Task: estimate the PBE result for GeSi<sub>3</sub>C<sub>3</sub>Sn (No. 156) (remark: doubtful: it includes the strain energy of another functional's geometry).
Answer: E<sub>form</sub> 0.40 eV atom⁻¹

Q: What does r2SCAN+rVV10 give for MoReC2S2 (P2/m) (remark: doubtful: it includes the strain energy of another functional's geometry)?
A: The E<sub>form</sub> is 0.48 eV atom⁻¹.

Task: estimate the PET-OMAD-S (machine-learned potential) result for Pd<sub>5</sub>Hg (No. 156).
Answer: E<sub>form</sub> 0.00 eV atom⁻¹

Q: What does PET-OMat-S (machine-learned potential) give for NbWCrSi<sub>6</sub> (No. 107)?
A: The E<sub>form</sub> is -0.36 eV atom⁻¹.

Q: What does LDA give for scandium orthoaluminate (ScAlO<sub>3</sub>) (No. 8) (remark: doubtful: it includes the strain energy of another functional's geometry)?
A: The E<sub>form</sub> is -3.54 eV atom⁻¹.

Q: What does MACE-MPA-0 (machine-learned potential) give for Zn<sub>4</sub>SnSiO<sub>8</sub> (No. 82)?
A: The E<sub>form</sub> is -1.84 eV atom⁻¹.

Task: estimate the MACE-MPA-0 (machine-learned potential) result for Ni2AlSb (P4mm).
Answer: E<sub>form</sub> -0.18 eV atom⁻¹

Q: What does r²SCAN give for Rb<sub>2</sub>Ag<sub>8</sub>Te<sub>3</sub>Se<sub>3</sub> (No. 25) (remark: doubtful: it includes the strain energy of another functional's geometry)?
A: The E<sub>form</sub> is -0.37 eV atom⁻¹.

Q: What does PBE give for titanium orthosilicate (TiSiO<sub>4</sub>) (No. 5)?
A: The E<sub>form</sub> is -2.91 eV atom⁻¹.

Task: estimate the SevenNet-0 (machine-learned potential) result for Ti<sub>2</sub>NbN<sub>3</sub> (No. 164).
Answer: E<sub>form</sub> -1.51 eV atom⁻¹

Q: What does PBE+D3(BJ) give for NbW<sub>3</sub>S<sub>3</sub>Se<sub>5</sub> (No. 6)?
A: The E<sub>form</sub> is -0.76 eV atom⁻¹.

Q: What does PET-MAD-S 1.6 (machine-learned potential) give for NaCuF<sub>2</sub> (No. 123)?
A: The E<sub>form</sub> is -1.97 eV atom⁻¹.

Task: estimate the PBEsol result for BaCaAu<sub>2</sub>Si<sub>2</sub> (No. 25).
Answer: E<sub>form</sub> -0.60 eV atom⁻¹

Task: estimate the TPSS result for MgPb2TeO6 (Fm-3m).
Answer: E<sub>form</sub> -1.55 eV atom⁻¹

Q: What does PBE give for CdHg<sub>3</sub>Te<sub>4</sub> (No. 8) (remark: doubtful: it includes the strain energy of another functional's geometry)?
A: The E<sub>form</sub> is -0.25 eV atom⁻¹.

Q: What does PET-OMat-S (machine-learned potential) give for TiMoSe<sub>2</sub> (No. 164)?
A: The E<sub>form</sub> is -0.51 eV atom⁻¹.